Compound	System	Theory	Remark	Core-level S 2p3/2 binding-energy shift (relative to S bonded to 2 H in gaseous H2S, after adding the adsorbate-free surface's work function) [eV]
bare TiN(100)	S atom (bonded to Ti of the surface) of adsorbed atomic S, coverage 0.86 per nm²	RPBE ΔSCF on r²SCAN+rVV10 geometries	not checked against measurements; a bond of the surface opens	-7.59